Simulation summary

DD-PBE0 on HSE06 geometries predicts that S_O–V_O in m-HfO2 (charge -1, spin 1/2, on the O site with 3 Hf at a mean 2.08 Å and the O site with 3 Hf at a mean 2.08 Å, about C1 symmetry, nucleus: O with 4 Hf at 2.14 to 2.26 Å, 2.14 Å from the atom with the most spin) (remark: this charge is never the stable one; the sign means little, as η is near 1) has a ¹⁷O quadrupole coupling constant of 0.27 MHz.

HSE06-D3(BJ)//r2SCAN+rVV10 predicts that the reaction (O)2Al(OiPr)* + H2O → (O)2Al(OH)* + iPrOH (co-reactant's ligand exchange; following O-H* + AlMe2(OiPr) → O-AlMe(OiPr)* + CH4 and then O-H* + O-AlMe(OiPr)* → (O)2Al(OiPr)* + CH4; the grafted Al is bonded to two O and one OH of the surface) on α-phase Al2O3(0001) surface after hydroxylation, with an areal density of bridging OH of 15.3 nm⁻² (1.37 nm² cell) (remark: r2SCAN+rVV10 missed its lab check on barriers) has a ΔE‡ (from the adsorbed state) of 0.87 eV, an E_TS − E(separated reactants) of 0.14 eV, a reverse barrier from the adsorbed products of 0.08 eV and an overall energy barrier including desorption (largest rise from any state to a later one) of 0.93 eV.

HSE06 ΔSCF on r2SCAN+rVV10 geometries predicts that a surface O atom (bonded to Si, and to Sn of the adsorbate; 0.4 Å below the adsorbate-free surface's top heavy atom) beside the adsorbed product of the step O-H* + Sn(tBu)(NMe2)3 → O-Sn(tBu)(NMe2)2* + HNMe2 on α-cristobalite SiO2(101) with 4.9 single silanols per nm² (coverage 0.61 per nm²) (remark: its lab check passed, but had no case like this; the product may have lower forms) has an O 1s binding energy (referenced to the vacuum level of the adsorbate-free surface, calibrated to one measured line) of 536.75 eV and a ΔE_B(O 1s) relative to the substrate line of -1.20 eV.

a mean-field microkinetic model on optB88-vdW//rev-vdW-DF2 (worse than guessing on published processes) gives thermal ALD of CoAl on Al/Co-terminated CoAl(110) from Co(iPr-amd)2, then Al(N(CH3)2)3, then H2 (doses: 10 Pa for 2 s then 100 Pa for 10 s then 100 Pa for 10 s, with 5 s purges, iPr-amd: N,N'-diisopropylacetamidinate) (remark: this model missed its lab check; the precursor already loosens a ligand as it lands; the model has no sink for the precursor's carbon, so any that stays limits growth; self-limited growth, off the film's composition, with solid AlN favoured) a net Co GPC at 300 °C of 0.20 atoms/nm².